## pristine Rh(111), surface Rh atom (bonded to 9 Rh, and to C and Ru of the adsorbate; 0.3 Å above the adsorbate-free surface's top heavy atom) beside intact adsorbed RuCp2, at a coverage of 1.01/nm²
r²SCAN on r²SCAN+rVV10 geometries results
remark: partly dissociated, with a bond stretched by over 18%; at best metastable, as a reacted form is lower
Bader charge of Rh (ground state): 0.04 e
Bader charge of Rh (with the core hole, counting its charge): -0.08 e

## TiB2 (titanium diboride) (P6/mmm), Rh diffusion via vacancies, substitutional on the Ti site, paired with V_Ti
r²SCAN results
Bader charge of Rh (at the transition state): -0.09 e
magnetic moment of Rh (at the transition state): 0 μB
relaxation volume (at the transition state): 5.1 Å³
shortest Rh-B distance (at the transition state): 2.25 Å
shortest Rh-Ti distance (at the transition state): 2.61 Å

## interstitial Rh in amorphous ZrSiO4, charge state 0, averaged over the lowest-energy site in each cell
r²SCAN results
remark: a learned potential made the glass
Bader charge of Rh: 0.29 e
net spin moment: 1 μB